Simulation summary

When an O atom (bonded to 3 Ga; 3.16 Å from the defect) at an O vacancy holding one H (charge -1; as H on metal; the missing O was bonded to 2 Ga and 1 Zn; nearest metals Ga at 1.6 Å, Ga at 1.6 Å, Zn at 2.3 Å, Ga at 2.9 Å and Ga at 3.1 Å) in amorphous GaZnO_x (Ga/Zn = 5/1) is calculated with r2SCAN meta-GGA (remark: not checked against measurements; a learned potential made the glass; metals trap two of the electrons; without the cell's charged background, about 0.2 eV higher per unit of positive charge; with the core hole its sign may differ), the ΔE$_{B}$(O 1s, initial state) with respect to the pristine-film O average is -0.88 eV and the change in the atom's initial-state O 1s binding energy on introducing the defect is -0.57 eV.
When a single Ni adatom on Rh(111) is calculated with DFT (PBEsol), the nearest-neighbour distance to Rh at the saddle point for the most facile hop is 2.31 Å, the adatom height at the transition state of the easiest hop, relative to the clean surface's outermost atom is 1.81 Å, the Bader charge at the transition state of the lowest-barrier hop is 0.17 e and the unsigned Hirshfeld spin moment of the adatom in the transition state for the easiest hop is 0.37 Bohr magnetons.
When aqueous [Rh(C5H7O2)(H2O)4]²⁺ (octahedral, singlet, ligand bound by 2 carbonyl O; ligand, in any protonation state: acetylacetonate) is calculated with B3LYP-D4/C-PCM with no outer waters, the bond length between rhodium and the ligand's carbonyl O is 1.971 Å, the shortest rhodium–water bond length is 2.050 Å and the maximum Rh–O distance to coordinated water is 2.094 Å.
When a Si-for-La substitution next to a F-for-O substitution in hexagonal lanthanum sesquioxide [P$\bar{3}$m1] (charge +2, at a 6-fold site of O, Cs symmetry) is calculated with RPBE at r2SCAN's lattice, the ⟨d(Si–O)⟩ (defect Si, 4 neighbors, 70-site cell, 1 k-point) is 1.672 Å and the minimum F-La bond distance at the defect in the 70-site cell with one k-point is 2.565 Å.
When a C atom (in C8H23N2Si; bonded to 2 H, N and C; one of 4 alike) of reacted SiH2(NEt2)2 (turned into C8H23N2Si (with H from the slab, on Ga and O)) on a-InGaZnO$_{4}$ functionalized with OH at 6.9 groups/nm² (coverage 0.43 per nm²) is calculated with r2SCAN ΔSCF on r2SCAN+rVV10 geometries (remark: not checked against measurements; one small patch, and a learned potential made the glass; the surface is metastable, as it has a lower form; other products may be lower), the C 1s core-level shift (CLS) vs. gas-phase BDEAS C bonded to 2 H, N and C is -0.40 eV, the initial-state part of the C 1s shift (relative to C bonded to 2 H, N and C in gaseous SiH2(NEt2)2) is 0.53 eV and the final-state (screening) part of the C 1s shift (relative to C bonded to 2 H, N and C in gaseous SiH2(NEt2)2) is -0.93 eV.
We ran r2SCAN+rVV10 on polar orthorhombic (Pca21) Hf$_{0.5}$Zr$_{0.5}$O$_{2}$ with La on 6.25% of the cation sites and Ta on 6.25% of the cation sites ((001) film at +2% biaxial strain, one quasi-random Hf14Zr14La2Ta2O64 cell) and found that its volumetric mass density is 8.041 g/cm³ and its effective phonon frequency of the polar modes is 266 1/cm.
We ran r2SCAN+rVV10//rev-vdW-DF2 on HI(ads) → H(ads) + I(ads) on Co/Si-terminated CoSi(100) with a preadsorbed I coverage of 6.0 nm⁻² (1.17 nm² cell) (remark: the same calculation in rev-vdW-DF2 missed its lab check on clean surfaces' barriers; the slab's lower magnetic state isn't used) and found that its activation barrier relative to the adsorbed reactant is 0.71 eV, its reverse barrier height, E$_{b}$,rev, from products at infinite separation on the surface is 0.87 eV and its transition-state energy relative to the gas-phase reactant is 0.34 eV.
When cyclo-C(CH$_{2}$CH$_{2}$)CHCHCHCH/RuAl(110) (Al/Ru termination) is calculated with r2SCAN+rVV10//rev-vdW-DF2 (remark: the same calculation in rev-vdW-DF2 missed its lab check; the slab's lower magnetic state isn't used), the formation energy ΔE$_{f}$ with respect to gaseous CH$_{4}$ and H$_{2}$ is 6.27 eV.
We ran HISS on a missing arsenic atom near the interface of In$_{0.5}$Ga$_{0.5}$P coherently grown on GaAs(001) (4.9 Å into the GaAs from interface 1, at a site bonded to 4 Ga, Fermi level at the VBM of GaAs, against grey As) (remark: one site in one model; not checked against measurements) and found that its formation energy for a defect charge of +3 is 3.02 eV, its formation energy for a defect charge of +2 is 3.28 eV, its formation energy for a defect charge of +1 is 3.33 eV, its formation energy for a defect charge of 0 is 4.33 eV and its formation energy for a defect charge of -1 is 5.30 eV.
We ran B3LYP-D4/C-PCM on the second intermediate in the aqueous cleavage of the Si-N bond of SiF3-NHSi(CH3)3 (a cluster model of SiCN) by OH⁻ (3 further explicit waters, etchant at 1 mol/L, associative path; at this point: adduct) and found that its r(Si–N_leaving) is 1.941 Å, its internuclear separation R(Si–O) of the new bond is 1.627 Å and its angle between the newly bound group and the leaving group at the reaction center is 95 deg.
We ran PBEsol ΔSCF on r2SCAN+rVV10 geometries on a surface P atom (bonded to 3 In, and to O of the adsorbate; 0.1 Å below the adsorbate-free surface's top heavy atom) beside reacted N2O (split into N2 (with no bond to the surface) and O (on P)) on clean InP(110) (coverage 0.68 per nm²) (remark: its lab check passed, but had no case like this; other products may be lower) and found that its P 2p3/2 binding energy (referenced to the vacuum level of the adsorbate-free surface, calibrated to one measured line) is 134.71 eV and its P 2p3/2 BE shift from the substrate signal is 1.21 eV.
We ran r2SCAN on HSE06 geometries on La on Zr's site next to Nb on Zr's site in monoclinic ZrO2 [P21/c] (charge +1, spin 1/2, about C1 symmetry, nucleus: Zr with 7 O at 2.03 to 2.26 Å, 2.26 Å from the atom with the most spin) (remark: a lower, rearranged state exists; the isotropic part lacks core polarization; in a test radical the isotropic part was over 25% off the all-electron value) and found that its b(⁹¹Zr) (axial hf coupling, A∥ = a + 2b) is 0.24 MHz.
We ran r2SCAN meta-GGA on Ni at the coincidence interface of Ir(111) with Ta-terminated WC-type TaN(0001) (one solute atom per 1.02 nm², matched at 16:13 surface cells, rotated by 13.9°, TaN strained by 2.7% and 2.7%) (remark: this method missed its lab check; an idealized interface, with no sites tried inside the TaN; the host has moments that may be an artifact; the conductor would break within itself first) and found that its change in Griffith work of interfacial separation per solute atom (Rice-Wang, negative if embrittling), solute on the iridium fracture surface is 0.04 eV and its change in work of separation per area for cleavage that leaves the solute on iridium is 0.01 J/m^2.
We ran ωB97X-D3(BJ) on the exchange reaction NbHF$_{4}$(g) + BH$_{3}$(g) → NbH$_{2}$F$_{3}$(g) + BH$_{2}$F(g) and found that its d(Nb–H) of the new bond in the first product is 1.73 Å, its BO_Mayer(Nb–H) of the new bond in product 1 is 0.98, its first product's Hirshfeld charge on niobium is 0.95 e, its d(B–F) of the new bond in the second product is 1.32 Å, its Mayer bond order (MBO) of the newly formed B–F bond in the second product is 1.21 and its q$_{Hirshfeld}$(B) in product 2 is 0.26 e.
When a recoiling Al atom in aluminium antimonide [F$\bar{4}$3m] (bonded to 4 Sb, 144-atom cell at 0 K, kicked about 3° off [110], 38° from pointing at a bonded neighbour, on a line that passes 0.2 Å from the Al atom 4.4 Å ahead) is calculated with r2SCAN molecular dynamics, the max. KE of any other atom (E$_{PKA}$ = 17.2 eV) is 3.6 eV, the max. KE of any other atom (E$_{PKA}$ = 20.6 eV) is 4.1 eV, the max. KE of any other atom (E$_{PKA}$ = 22.6 eV) is 4.1 eV and the max. KE of any other atom (E$_{PKA}$ = 24.8 eV) is 4.2 eV.
When the etch step *AsH + HCl(g) → Cl (on 1 In) + *AsH-H (HCl splitting its H-Cl bond; once the site has reacted with 1 HCl) on bare In0.5Ga0.5As(110) (1.46 nm² cell) is calculated with transition-state theory on HSE06-D3(BJ)//r2SCAN+rVV10 (remark: not checked against measurements; a barrierless path may exist; the alloy is an ordered stand-in), the log10 of the reaction rate per free site in s⁻¹ from the gas phase at 1 Torr and 250 °C is 1.6, the log10 of the reaction rate per free site in s⁻¹ from the gas phase at 1 Torr and 600 °C is 2.2, the log10 k (k in s⁻¹, reaction from the adsorbed state, 25 °C) is -2.2, the log10 k (k in s⁻¹, reaction from the adsorbed state, 250 °C) is 4.4 and the log10 k (k in s⁻¹, reaction from the adsorbed state, 600 °C) is 7.9.
We ran TASK on r2SCAN+rVV10 geometries on 2H-phase WSe$_{2}$ (P63/mmc) with 1% Sb-for-Se substitution (dopant concentration 3.2×10²⁰ cm⁻³) (bulk layered crystal, periodic array of neutral dopants, at the undoped r2SCAN+rVV10 lattice, no spin-orbit coupling) (remark: the same calculation in HSE06 missed its lab check) and found that its optical effective mass m*$_{opt}$ (undoped host, rigid bands, same hole concentration) is 0.819 m_0 and its unscreened plasma energy of the undoped host in the rigid-band approximation at the same hole concentration is 0.737 eV.
We ran r2SCAN + harmonic transition-state theory on an interfacial Ge dangling bond (Si₂Ge back-bonds) at SiO$_{2}$ on unstrained Si$_{0.75}$Ge$_{0.25}$(001) (0.9 Å into the Si0.75Ge0.25 from interface 1, total charge 0, reaction: Ge-H → bare Ge + H in a nearby bond) (remark: one path at one site in one model; only H's modes are counted, with one too many at the saddle; no tunnelling; the same calculation in HSE06 missed its lab check) and found that its k$_{H}$/k$_{D}$ for the forward reaction at 125 °C is 1.1 and its k$_{H}$/k$_{D}$ for the forward reaction at 400 °C is 1.1.
When the surface reaction CH$_{3}$CH(CH$_{3}$)OH* → CH$_{3}$CH(CH$_{2}$)OH* + H* on the (110) face of molybdenum with 1.1 preadsorbed C6H5CH3 per nm² (1.75 nm² cell) is calculated with r2SCAN+rVV10//rev-vdW-DF2 (remark: the same calculation in rev-vdW-DF2 missed its lab check on clean surfaces' barriers; any barrier to entering the layer is left out), the transition-state energy relative to the gas-phase reactant is -0.24 eV.
We ran r2SCAN+rVV10 on a surface O atom (bonded to 2 H and Ga; donating 2 H bonds to O; 0.1 Å below the adsorbate-free surface's top heavy atom) beside the adsorbed product of the step O-H* + Si2Cl6 → O-Si(SiCl3)Cl2* + HCl (SiCl3 = trichlorosilyl) on GaN(0001) with 0.75 ML OH and 0.25 ML H$_{2}$O together capping every top Ga atom (coverage 0.95 per nm²) (remark: the slab has an unscreened polarization field; the surface is metastable, as it has a lower form; the product may have lower forms) and found that its O–H bond length is 1.01 Å, its O–Ga bond length is 1.93 Å and its shortest H···O distance as hydrogen-bond donor is 1.68 Å.
When silicon (100) surface, initially bare with p(2×2) buckled dimers, with 10.2 × 10¹⁴ I atoms/cm² adsorbed (1.18 nm² cell) is calculated with r2SCAN+rVV10 (remark: a rebuilt layer, which a real surface needn't reach), the initial mean Bader charge on lifted surface Si with 3 bonds to added I is -0.35 e and the mean q$_{Bader}$(Si) after modification, lifted surface Si bonded to 3 added I atoms is 1.36 e.
When Be-doped 3C-SiC (F-43m, 7.6×10²⁰ cm⁻³, 1.56% of Si sites substituted) (periodic array of neutral dopants, at the undoped r2SCAN lattice, site symmetry 3m) is calculated with r2SCAN meta-GGA (remark: not checked against measurements; another form is close in energy, and other methods may prefer it), the average relative lattice constant change expected on relaxing the supercell is -0.008 %, the linear lattice dilation per unit dopant density is -0.10 Å³ and the calculated shift in band-gap energy when only the dopants' lattice strain is included is 0.000 eV.
We ran HSE06 hybrid DFT on free-standing 2H-WS$_{2}$ monolayer with an adsorbed Ca atom (remark: such sites, shapes and spins missed their lab check) and found that its perpendicular height of the Ca atom above the sheet's outermost atomic plane for q = +1 is 2.13 Å and its net atomic charge of Ca from Bader analysis, charge state +1 is 1.20 e.
We ran RPBE on rescaled r2SCAN geometries on a free-standing 0.58 nm diameter [2-1-10] nanowire of Al3 Pt2 [P$\bar{3}$m1] (7 atoms per repeat, as Al4Pt3) (remark: this method missed its lab check on elements' work functions) and found that its workfunction ϕ is 4.33 eV.